Computed values

1. α-cristobalite SiO2(101) surface with 4.9 single silanol groups per nm², band of the Si-O stretch of OH bonded to La and Si (mixed with the motion of the slab's own bonds; the higher in wavenumber of 2 such; one mode per cell) at the reacting site after the step La-O-H* + HfCl4 → La-O-HfCl3* + HCl (earlier: LaCp3 binds at O-H and loses Cp as CpH, then H2O replaces the grafted group's Cp with OH, releasing CpH (twice)), 1.6 nm² cell: r2SCAN+rVV10 (remark: such values missed their lab check in r2SCAN+rVV10; the product may have lower forms) harmonic vibrational wavenumber ν̃ 946 cm-1, harmonic vibrational frequency upon H-to-D isotopic substitution 931 cm-1
2. (0001) face of beta-Si3N4 carrying 6.0 NH2 sites and 6.0 NH sites per nm², band of the Mo-N stretch of N bonded to Mo and Si (mixed with the twist of NH2 bonded to two Si; Si-N stretch of N bonded to Mo and Si; one mode per cell) at the reacting site after the step N-H* + MoCl5 → N-MoCl4* + HCl, 1.5 nm² cell: PBEsol (remark: such values missed their lab check in r2SCAN+rVV10; other bonds also changed, which the equation doesn't show; the product may have lower forms) harmonic vibrational wavenumber ν̃ 1059 cm-1